{"formula": "C12H6N2O2S2", "sg": "P2_1/c, #14", "xc": "HSE06 hybrid DFT", "calculated least direct gap [eV]": 1.61, "calculated band gap with spin-orbit coupling [eV]": 1.61}